We ran DD-PBE0 on HSE06 geometries on the point defect Cd_Si in alpha-quartz SiO2 (P3221) (charge -1, spin 1/2, about C1 symmetry, nucleus: Cd with 4 O at 2.03 to 2.40 Å, part of the defect, 2.4 Å from the atom with the most spin) (remark: the isotropic part lacks core polarization) and found that its isotropic hyperfine parameter a(¹¹¹Cd) is 12.4 MHz and its anisotropic ¹¹¹Cd hyperfine coupling constant b (A∥ = a + 2b) is 0.83 MHz.